Compound, System, Functional, Remark, Result
rutile TiO2 with 3 Sc for Ti and 1 interstitial Sc in 16 formula units, "lowest arrangement found, stress-free, space group P1, the ideal rutile cell's axes a ≤ b, single domain at 0 K and fixed strain", DFT (LDA), the same calculation in r2SCAN+rVV10 missed its lab check; the rutile cell can't hold a distortion that may lower it; undoped rutile TiO2 comes out much too soft, lowest eigenvalue of ε(0) 32.2; second-largest principal static dielectric constant 53.7; max. principal static k-value 66.5
polar orthorhombic ZrO2 (space group 29) with cation-site Sr at 3.12% and compensating O vacancies on 1.56% of the O sublattice, "Zr31SrO63 SQS (one configuration), (001) film strained biaxially by -2%, collective polarization reversal with role reversal of polar and spacer layers", DFT-r2SCAN, not checked against measurements, "polarization reversal barrier 50.8 meV per formula unit; relative energy of the reversed state (initial state = 0, dopants not redistributed) 26.7 meV per formula unit; switched charge density along c divided by two (Ps) 53.6 μC/cm²"
clean Si-Co-Si trilayer-terminated CoSi2(111), "surface Si atom (bonded to 2 Co and 2 Si, and to N of the adsorbate; level with the adsorbate-free surface's top heavy atom; one of 2 alike) beside intact adsorbed NH, at a coverage of 0.91/nm²", r2SCAN+rVV10, a bond of the surface opens, length of the Si–Co bond 2.33 Å; shortest Si–Si bond length 2.49 Å; largest bond length d(Si–Si) 2.50 Å; Si–N bond length to the adsorbate 1.96 Å
beta-N4Si3, "Re substitutional on Si (ReSi), N↑ − N↓ equivalent to 1 μB at q = -4 and 2 μB at q = -5, higher-lying local minimum at q = -5", DD-r2SCAN, one charge is never the lowest (negative U); an unsure charge correction; such values missed their lab check, emission FWHM at 0 K for hole capture in charge state -5 0.47 eV